First-principles data

formula & case & functional & remark & result \\
\hline
NH2- and H-passivated Si(100)-2×1 (one of each per dimer, NH2 lining one side of the row and H the other) & C atom (bonded to 3 H and In; one of 3 alike) of intact adsorbed InMe3, coverage 0.85 per nm² & HSE06 ΔSCF on r2SCAN+rVV10 geometries & its lab check passed, but had no case like this & C 1s binding energy (referenced to the vacuum level of the adsorbate-free surface, calibrated to one measured line) 287.38 eV \\
F/Al(111) with 7.3 F atoms nm⁻² adsorbed on the originally clean surface & 0.83 nm² cell & rev-vdW-DF2//r2SCAN+rVV10 & a rebuilt layer, which a real surface needn't reach; r2SCAN+rVV10 missed its lab check on level shifts & surface work function 4.84 eV; shift in work function (ΔΦ) caused by the surface modification 0.60 eV \\
amorphous InGaZnO4 (cooled at 270 K/ps) & In atom (bonded to 6 O; 3.83 Å from the defect) at an O vacancy holding one H (charge +1; as H on metal; the missing O was bonded to 1 In, 1 Ga and 2 Zn; nearest metals Ga at 1.9 Å, Zn at 2.0 Å, In at 2.1 Å, Zn at 2.6 Å and Ga at 3.5 Å) & HSE06 on r2SCAN geometries & such values missed their lab check, which had only other elements; a learned potential made the glass & ¹¹⁵In quadrupole coupling C_Q (eQV_zz/h) -233 MHz \\
zinc and niobium co-doped GaN, rocksalt phase, at 16.7% and 8.33% of the cation sites, respectively & stress-free, one quasi-random Ga36Zn8Nb4N48 cell & DFT-r2SCAN & the same calculation in HSE06 missed its lab check & theoretical E_gap (counting any defect levels) 1.54 eV \\
a-WO3 with 4.1 OH/nm² (W native oxide model) & reaction Ru(dmpd)2 → C14H21Ru* + H* (by C-H scission; Ru(dmpd)2 = bis(2,4-dimethylpentadienyl)ruthenium), 1.46 nm² cell & r2SCAN+rVV10 & not checked against measurements; one patch of a glass that a learned potential made & reaction energy from the separated reactants to the adsorbed products, with the surface annealed 0.45 eV \\
reaction Ir(CH2CHCH2)(CO)3(g) → Ir(s) + CH2CCH2(g) + 3 CO(g) + 1/2 H2(g) & - & r2SCAN+rVV10//rev-vdW-DF2 & this method missed its lab check, putting depositions too far uphill & electronic energy of reaction 3.52 eV; free energy of reaction, ΔG_r, at 200 °C and a partial pressure of 1 bar for each gas 0.82 eV; free energy of reaction, ΔG_r, at 300 °C and a partial pressure of 1 bar for each gas 0.33 eV; free energy of reaction, ΔG_r, at 400 °C and a partial pressure of 1 bar for each gas -0.16 eV \\
adsorbed AlH2I on Al/Ni-terminated NiAl(110) & - & RPBE//rev-vdW-DF2 & the same calculation in rev-vdW-DF2 missed its lab check & E_ad (negative = bound) -1.47 eV; formation energy referenced to solid Al and gas-phase HI and H2 -1.59 eV \\
B_i at the Σ9(114)[1-10] STGB in bcc Mo & one B atom per 0.21 nm² of boundary, pulled along its normal at 0 K with the lateral lattice held, 36-site bicrystal 4.5 Å across at its narrowest with boundaries 14 Å apart, strain counted from the clean bicrystal's length, tension positive & DFT-PBEsol & - & normal stress σ at a strain of 0% -6.1 GPa; normal stress σ at a strain of 3% 6.7 GPa; normal stress σ at a strain of 6% 17.2 GPa; normal stress σ at a strain of 9% 25.3 GPa; normal stress σ at a strain of 12% 31.5 GPa; normal stress σ at a strain of 15% 35.9 GPa \\